LaCoNiGa5 [Imm2, no. 44]
functional: HSE06
V/N: 16.8 Å³ per atom

TaWSe4 [Pmma], sheet, 2 layers
functional: LDA
near-Fermi-level density of states (DOS, window half-width ≈ 0.2 eV): 0.521 states/eV per atom

MnFe2PtNi2 [P4mm, no. 99]
functional: r2SCAN
remark: not the ground state
near-Fermi-level density of states (DOS, window half-width ≈ 0.2 eV): 0.619 states/eV per atom
near-EF spin polarization: -51.65 %
maximum site-projected spin moment: 3.711 Bohr magnetons

ZrNiCuAl [P-3m1, no. 164], Cd_Al (next to 6 Ni), substituted fraction x = 1/8
functional: HSE06
near-Fermi-level density of states (DOS, window half-width ≈ 0.4 eV): 0.431 states/eV per atom

Ta4NbV3C4 [P3m1], neutral C interstitial, 48-atom cell
functional: HSE06
computed electronic gap between occupied and empty levels: 0.000 eV

Ba2AuCuAs2 [P-6m2, no. 187], Ni_Cu, substituted fraction x = 1/4
functional: HSE06
near-Fermi-level density of states (DOS, window half-width ≈ 0.4 eV): 0.147 states/eV per atom

BaMn2Bi2 [P21/m, no. 11]
functional: PBEsol
remark: not the ground state
bulk modulus B0: 42 GPa

Ti2VGe2 [P4/mbm], neutral Ge-on-V antisite, 30-atom cell, from the pure elements
functional: r2SCAN+D3(BJ)-ATM+SOC
E_f: 1.81 eV

Zr3Nb2N5(1 0 0) [C2/m, no. 12], 13.8 Å slab
functional: r2SCAN
specific surface energy: 2.55 J/m^2

PdZn5(0 1 0) [Cmmm, no. 65], 5.8 Å slab
functional: r2SCAN+SOC
remark: doubtful
near-Fermi-level density of states (DOS, window half-width ≈ 0.2 eV): 0.375 states/eV per atom

TiAgZn6 [P4/mmm, no. 123], Li_Zn (next to 2 Ag, 2 Ti and 8 Zn), substituted fraction x = 1/24
functional: PBEsol
substitution energy: -0.11 eV

C15 NbCr2 [Fd-3m], Ge substituting for Cr, 1 in 16
functional: PBEsol
near-Fermi-level density of states (DOS, window half-width ≈ 0.4 eV): 0.991 states/eV per atom